DFT results

Calculations on an O atom (neighbours Ga at 1.88 Å (which has 4 O), Ga at 1.89 Å (5 O), Ga at 1.93 Å (5 O)) in underdense amorphous InGaZnO4 of density 5.53 g/cm³ (melt-quench model no. 7, without defects, 1 eV smearing, energy calibration from the experimental ZnO peak position) with r²SCAN with half a core hole (remark: not checked against measurements; a learned potential made the glass) yield an O K-edge σ_abs at peak 1 of 2 of 1.29 Mb and a σ_peak (O K-edge, 2nd of 2 peaks) of 0.89 Mb.